Simulation summary

Formula, Space group, System, Method, Remark, Result
CsRb2TlCl6, R3, -, WC, without LO-TO splitting, highest phonon wavenumber at q = 0 (without LO–TO splitting) 248 cm-1
VRu2, Immm, -0.8% (100) biaxial strain, MACE-MPA-0 (machine-learned potential), -, minimum optical phonon frequency ω_min at the Γ point (imaginary modes negative) 67.00 cm-1
Ca2MgSe3, Immm, -, DFT-LDA, -, theoretical smallest direct gap 2.354 eV
SnSeTe, P-3m1, -, rev-vdW-DF2, -, density of states N(E) averaged over approximately EF ± 0.2 eV 0.619 states/eV per atom
WV2N, C2/m, -, HSE06 hybrid DFT, -, theoretical bandgap 0.00 eV
SiF4, I-43m, -, HSE06+D3, without LO-TO splitting, highest phonon wavenumber at q = 0 (without LO–TO splitting) 987 cm-1
Ga3BNP3, Cm, -, r2SCAN meta-GGA, -, theoretical bandgap 0.00 eV
CaTiIr2, P4/mmm, -, DFT (PBEsol), -, room-temperature resistivity 5.3 micro-ohm cm
Pt2CuAl, P4/mmm, -, RPA@r2SCAN, -, formation energy from the elements -0.73 eV atom⁻¹
ordered Hf0.5Ti0.5B2, Pmmm, -, optB88-vdW, doubtful: it includes the strain energy of another functional's geometry, formation energy from the elements -1.03 eV atom⁻¹
Hf3ZrRh2, P4/mmm, -, PET-MAD-S 1.6 (machine-learned potential), without LO-TO splitting, highest phonon wavenumber at q = 0 (without LO–TO splitting) 167 cm-1
LaY2Cu, P4/mmm, -, SCAN, -, density of states N(E) averaged over approximately EF ± 0.2 eV 1.215 states/eV per atom; average vF 3.078 10⁵ m/s